Calculated properties

Compound	Case	Functional	Energy relative to the unstrained cell [meV/atom]	Uniaxial stress, positive in tension [GPa]
α-NaAlO2	+1% [1-100] uniaxial strain	DFT (PBEsol)	0.868	2.921